Calculated properties

CF3-adsorbed α-cristobalite SiO2 (101) surface, 4.9 single silanol groups/nm², coverage 0.61 per nm², reacted: split into CHOF2 (with OH from the surface, unbound) and F (on Si), 1 C-F bond opened by r2SCAN+rVV10 (remark: this method missed its lab check; other products may be lower) -> adsorption energy of the reacted state relative to the gas-phase molecule (negative if exothermic) -1.11 eV
gaseous Cu(CO)3⁻, anion of: tricarbonylcopper by ωB97M-V//ωB97X-D3(BJ) -> spin multiplicity of the lowest electronic state 1
a-InGaZnO (In:Ga:Zn = 2:1:1) with one O atom replaced by N, charge +1, as N bonded to an O, with O bonded to Ga at 1.93 Å, In at 2.23 Å, and N bonded to Zn at 1.96 Å, Zn at 1.97 Å, In at 2.31 Å, In at 2.45 Å by r²SCAN (remark: a learned potential made the glass) -> oxygen–nitrogen bond length 1.556 Å, highest harmonic vibrational frequency of the defect atoms (host fixed) 754 cm⁻¹, q_Bader of that O -0.91 e, q_Bader of that N -0.92 e
bare TiN(100), reaction Mo(PhEt)2 → Mo(PhEt)* + PhEt* (Mo(PhEt)2 = bis(ethylbenzene)molybdenum) at a full inhibitor layer of pyridine (bound by pyridine → C5H4N* + ½ H2; 4.5 per nm²), less one molecule per cell,, 1.78 nm² cell by optB88-vdW//r2SCAN+rVV10 (remark: not checked against measurements; a structure isn't fully relaxed; from a constrained structure, not a true saddle) -> apparent activation energy relative to the separated reactants 4.41 eV, ΔETS, inhibited minus uninhibited surface, each at its best site 4.57 eV
process e⁻ + InCl2(NH3) → InCl2⁻ + NH3 (DEA, gas phase) by CCSD(T)//ωB97X-D3(BJ) (remark: not checked against measurements) -> thermochemical threshold Eth(0 K) -2.47 eV
Co(iPr-amd) adsorbed on Co/Si-terminated CoSi2(110), iPr-amd: N,N'-diisopropylacetamidinate by rev-vdW-DF2 -> nearest surface Si distance from adsorbate Co 2.38 Å, shortest bond between an Co atom of the adsorbate and an Co atom of the surface 2.67 Å, nearest surface Si distance from adsorbate N 1.84 Å, longest intra-adsorbate C-C bond length 1.53 Å, intra-adsorbate Co–N bond length 1.99 Å, longest carbon-nitrogen bond length in the adsorbate 1.49 Å
HfZrO4 [Pc], Ga on Hf's site, net spin 1 μB at charge 0 and 0 μB at charge -1 by HISS (remark: the same atoms are lower as another defect; such values missed their lab check) -> Eem for electron capture at q = 0 (vertical, if radiative) 3.51 eV
4H hexagonal Ag by HSE06 (remark: not checked against measurements) -> ballistic-limit conductance per cross-sectional area, current crossing the (0001) plane 0.849 ×10¹⁵ S/m², ballistic-limit conductance per cross-sectional area, current crossing the (10-10) plane 0.853 ×10¹⁵ S/m², ballistic-limit conductance per cross-sectional area, current crossing the (11-20) plane 0.909 ×10¹⁵ S/m², ballistic-limit conductance per cross-sectional area, current crossing the (10-11) plane 0.856 ×10¹⁵ S/m², mean ballistic G/A, averaged over all planes 0.868 ×10¹⁵ S/m²